DFT results

LaSn intermetallic [Cmcm, #63] / DFT-r2SCAN / occupation n_5d per La atom 2.2 / lanthanum 5d band centre (filled states only, Fermi level at zero) -1.61 eV / occupation n_4f per La atom 0.1 / lanthanum 4f band centre (filled states only, Fermi level at zero) -1.45 eV / occupation n_5s per Sn atom 1.4 / tin 5s band centre (filled states only, Fermi level at zero) -7.24 eV
NiRhB [C2/m] / DFT-r2SCAN / occupation n_3d per Ni atom 8.8 / nickel 3d band centre (filled states only, Fermi level at zero) -2.01 eV / occupation n_4d per Rh atom 8.2 / rhodium 4d band centre (filled states only, Fermi level at zero) -3.21 eV / occupation n_2p per B atom 2.5 / boron 2p band centre (filled states only, Fermi level at zero) -5.19 eV
Sr3GeO5 [I4cm, #108] / DFT-r2SCAN / occupation n_4s per Ge atom 0.5 / occupied Ge 4s band center relative to the valence band maximum -7.41 eV / occupation n_4p per Ge atom 1.0 / occupied Ge 4p band center relative to the valence band maximum -4.69 eV / occupation n_2p per O atom 5.2 / occupied O 2p band center relative to the valence band maximum -2.56 eV
Sr2BiNiO6 (strontium bismuth nickel oxide) [P21/c, #14] / r2SCAN+U / occupation n_6s per Bi atom 1.0 / bismuth 6s band centre (filled states only, Fermi level at zero) -9.37 eV / occupation n_6p per Bi atom 1.1 / bismuth 6p band centre (filled states only, Fermi level at zero) -4.52 eV / occupation n_3d per Ni atom 8.0 / nickel 3d band centre (filled states only, Fermi level at zero) -3.60 eV